Computed values

Q: What does r2SCAN+rVV10 give for the etch step (*Ge)SiH2F + HCl(g) → *GeH + SiH2ClF(g) (HCl breaking the last Si-Ge back bond) on (111) surface of germanium with every outermost atom terminated by a single hydrogen atom (1.25 nm² cell)?
A: The out-of-plane dipole change per cell at the transition state (relative to the surface before reaction, positive outwards) is -0.20 e Å, the Hirshfeld partial charge on the reacting germanium in the transition state is 0.05 e, the Hirshfeld partial charge on the reacting silicon in the transition state is 0.35 e, the Hirshfeld partial charge on the reacting chlorine in the transition state is -0.18 e, the Hirshfeld partial charge on the reacting hydrogen in the transition state is -0.02 e and the shift in the out-of-plane dipole per cell relative to the pre-step surface (positive toward vacuum, after reaction and loss of any volatile product) is 0.07 e Å.